r2SCAN+D3(BJ) gives Ba2P (Fm-3m) a density of states within about 0.2 eV of the Fermi energy of 0.609 states/eV per atom, an avg. Fermi velocity vF of 3.965 10⁵ m/s, a polarization-averaged intraband plasma energy of 2.695 eV and an orientationally averaged ρλ figure of merit of 30.38 10⁻¹⁶ Ω m².
revTPSS predicts that Sc6Sn2O (Fm-3m) has a density of states within about 0.2 eV of the Fermi energy of 1.264 states/eV per atom.
SCAN predicts that TiPtCoAl (F-43m) (remark: not the ground state) has a density of states within about 0.2 eV of the Fermi energy of 0.197 states/eV per atom, an avg. Fermi velocity vF of 2.766 10⁵ m/s, a spin polarization near EF of 70.24 % and a highest spin moment of any atom of 1.704 μ_B.
DFT (r2SCAN) gives LuScGe2 (Amm2) a density of states within about 0.2 eV of the Fermi energy of 0.436 states/eV per atom, an avg. Fermi velocity vF of 5.201 10⁵ m/s, a polarization-averaged intraband plasma energy of 4.066 eV and an orientationally averaged ρλ figure of merit of 16.65 10⁻¹⁶ Ω m².
HSEsol predicts that Hf2Sn (Cmmm) (+2% isotropic strain within the (100) plane) has a density of states within about 0.2 eV of the Fermi energy of 0.513 states/eV per atom, an E_strain of 7.104 meV per atom and an average in-plane normal stress (+ tensile, − compressive) of 2.732 GPa.
DFT (r2SCAN) gives ordered Sn0.5Ge0.5 (Pmma) (under 4 GPa pressure) a density of states within about 0.2 eV of the Fermi energy of 0.046 states/eV per atom.
DFT (r2SCAN) gives Mo2SiGe (Cmmm) a density of states within about 0.2 eV of the Fermi energy of 0.783 states/eV per atom and an avg. Fermi velocity vF of 5.490 10⁵ m/s.
AM05 predicts that Sc2RuNi (P4/mmm) (under 20 GPa pressure) (remark: doubtful) has a density of states within about 0.2 eV of the Fermi energy of 0.395 states/eV per atom and an avg. Fermi velocity vF of 4.036 10⁵ m/s.
optPBE-vdW gives FeRh3Al2 (P4/mmm) (-1.5% axial strain in the [100] direction) a density of states within about 0.2 eV of the Fermi energy of 0.532 states/eV per atom, a spin polarization near EF of -65.33 %, a highest spin moment of any atom of 3.118 μ_B, an E_strain of 1.930 meV per atom and a uniaxial stress σ (positive in tension) of -3.030 GPa.
DFT (LDA) predicts that PtTa2S4Se2 (C2/m) has a density of states within about 0.2 eV of the Fermi energy of 0.172 states/eV per atom.
DFT (LDA) gives AuInSe4 (C2/m) a density of states within about 0.2 eV of the Fermi energy of 0.351 states/eV per atom.
DFT (r2SCAN) gives WAlS4 (Cmmm) a density of states within about 0.2 eV of the Fermi energy of 0.569 states/eV per atom.
DFT (r2SCAN) gives Ni2PdSn (P63/mmc) a density of states within about 0.2 eV of the Fermi energy of 0.617 states/eV per atom.
PBEsol+SOC predicts that Co7Al (Fm-3m) (+0.75% uniaxial strain along [001]) has a density of states within about 0.2 eV of the Fermi energy of 1.394 states/eV per atom, a highest spin moment of any atom of 1.579 μ_B and a largest single-atom μ_orb (magnitude) of 0.080 μ_B.
hybrid DFT (HSE06) gives D022 VNi3 ((001)-plane biaxial strain: +1.5%, cell clamped out of plane) a density of states within about 0.2 eV of the Fermi energy of 0.364 states/eV per atom, an avg. Fermi velocity vF of 4.530 10⁵ m/s, an E_strain of 7.795 meV per atom and an average in-plane normal stress (+ tensile, − compressive) of 7.449 GPa.
BEEF-vdW predicts that TiNiIrAl (F-43m) (under 8 GPa pressure) has a density of states within about 0.2 eV of the Fermi energy of 0.734 states/eV per atom and an avg. Fermi velocity vF of 3.337 10⁵ m/s.